DFT results

formula & space group & case & method & theoretical band-gap energy [eV] & lab value \\
\hline
BeSnP2 & I-42d & (110) surface, 7.6 Å film & DFT (PBEsol) & 0.62 & - \\
(001) Ge2Si surface & C2/c & H-capped slab of thickness 16.2 Å & r2SCAN meta-GGA & 1.05 & - \\
(001) diamond cubic silicon surface & - & H-capped slab of thickness 5.4 Å & PW91 & 2.02 & bulk Si (adamantine, Fd-3m): band gap = 1.12 eV (300 K) \\
Sb2Se2Te & R3m & 2D sheet, 1-layer & HSE06 hybrid DFT & 1.11 & - \\